Computed values

Crystal & System & Theory & Remark & Result \\
\hline
amorphous HfO2 with 6.7 F per nm² & reaction [C2H6N]* + MoO2Cl2 → Cl* + [C2H6N]MoO2Cl at a full inhibitor layer of (dimethylamino)trimethylsilane (bound by SiMe3(NMe2) + F* → C2H6N* + SiC3H9F; 2.5 per nm²), 1.19 nm² cell, gas at 10 Pa & transition-state theory on r²SCAN+rVV10 & not checked against measurements; from a constrained structure, not a true saddle; one patch of a glass that a learned potential made; the slab has a lower form; with estimated vibrations & base-10 logarithm of the per-site net rate in s⁻¹ at 250 °C, assuming no competing reactions -0.9; base-10 logarithm of the per-site net rate in s⁻¹ at 400 °C, assuming no competing reactions -0.9; base-10 logarithm of the per-site net rate in s⁻¹ at 550 °C, assuming no competing reactions -0.9 \\
amorphous SiO$_2$ after drying, with exposed, strained Si and a free OH coverage of 1.4 per nm² & reaction RuCp2 → Ru(C5H5)* + C5H5* (opening one of the surface's Si-O bonds; RuCp2 = bis(cyclopentadienyl)ruthenium), 1.45 nm² cell, gas at 10 Pa & transition-state theory on HSE06-D3(BJ)//r²SCAN+rVV10 & r2SCAN+rVV10 missed its lab check on sticking probabilities; an unconfirmed saddle; one patch of a glass that a learned potential made; the product can fall back, so it assumes a further step that takes 1 s; the slab has a lower form; with estimated vibrations & base-10 logarithm of the per-site net rate in s⁻¹ at 150 °C, assuming no competing reactions -11.3; base-10 logarithm of the per-site net rate in s⁻¹ at 250 °C, assuming no competing reactions -11.4; base-10 logarithm of the per-site net rate in s⁻¹ at 350 °C, assuming no competing reactions -11.4; base-10 logarithm of the per-site net rate in s⁻¹ at 450 °C, assuming no competing reactions -11.5 \\
bare W(110) & reaction MoOCl4 → MoOCl3* + Cl* at a full inhibitor layer of aniline (bound by aniline → C6H6N* + ½ H2; 2.7 per nm²), 1.48 nm² cell, gas at 10 Pa & transition-state theory on rev-vdW-DF2//r²SCAN+rVV10 & not checked against measurements; with estimated vibrations & base-10 logarithm of the per-site net rate in s⁻¹ at 250 °C, assuming no competing reactions -12.5; base-10 logarithm of the per-site net rate in s⁻¹ at 400 °C, assuming no competing reactions -6.8; base-10 logarithm of the per-site net rate in s⁻¹ at 550 °C, assuming no competing reactions -3.1 \\
bare Ru(0001) slab & reaction Ru(acac)2(CO)2 → Ru(acac)(CO)2* + acac* (Ru(acac)2(CO)2 = bis(acetylacetonato)dicarbonylruthenium) at a full inhibitor layer of acetic acid (bound by AcOH → C2H3O2* + ½ H2; 7.6 per nm²), less one molecule per cell,, 1.57 nm² cell, gas at 10 Pa & transition-state theory on optB88-vdW//r²SCAN+rVV10 & not checked against measurements; a surface atom is drawn up, over an unknown barrier; from a constrained structure, not a true saddle; its electronic state is in doubt; the final products' energy is unknown; with estimated vibrations & base-10 logarithm of the per-site net rate in s⁻¹ at 150 °C, assuming no competing reactions -56.0; base-10 logarithm of the per-site net rate in s⁻¹ at 250 °C, assuming no competing reactions -46.0; base-10 logarithm of the per-site net rate in s⁻¹ at 350 °C, assuming no competing reactions -39.1 \\
F-covered TiN(111) with all sites of the next N plane occupied by F & reaction F* + Hf(NMe2)4 → NMe2* + HfF(NMe2)3 (Hf(NMe2)4 = tetrakis(dimethylamido)hafnium), 0.93 nm² cell, gas at 10 Pa & transition-state theory on r²SCAN+rVV10 & this method missed its lab check on sticking probabilities; crowded by its periodic images; the product isn't quite the equation's; the saddle may be that of another motion & base-10 logarithm of the per-site net rate in s⁻¹ at 150 °C, assuming no competing reactions -16.3; base-10 logarithm of the per-site net rate in s⁻¹ at 250 °C, assuming no competing reactions -14.2; base-10 logarithm of the per-site net rate in s⁻¹ at 350 °C, assuming no competing reactions -12.8; base-10 logarithm of the per-site net rate in s⁻¹ at 450 °C, assuming no competing reactions -11.7 \\
bare Cu(111) slab & reaction CoCp(CO)2 → Co(CO)2* + C5H5* (CoCp(CO)2 = dicarbonyl(cyclopentadienyl)cobalt), 0.88 nm² cell, gas at 10 Pa & transition-state theory on optB88-vdW//r²SCAN+rVV10 & r2SCAN+rVV10 missed its lab check on sticking probabilities; a lower path may exist; a structure isn't fully relaxed; its electronic state is in doubt; the path was followed in a higher electronic state; the product can fall back, so it assumes a further step that takes 1 s; the saddle may be that of another motion; with estimated vibrations & base-10 logarithm of the per-site net rate in s⁻¹ at 150 °C, assuming no competing reactions -4.4; base-10 logarithm of the per-site net rate in s⁻¹ at 250 °C, assuming no competing reactions -6.1; base-10 logarithm of the per-site net rate in s⁻¹ at 350 °C, assuming no competing reactions -7.2; base-10 logarithm of the per-site net rate in s⁻¹ at 450 °C, assuming no competing reactions -8.0 \\